DFT results

Formula & Symmetry & Method & Remark & Excess enthalpy over a mechanical mixture of Fm-3m Li2O and Fm-3m Na2O [meV per atom] \\
\hline
Na5Li3O4 & P-43m & DFT-PBEsol & doubtful: the cell and its end members may not have kept one structure & 114.4 \\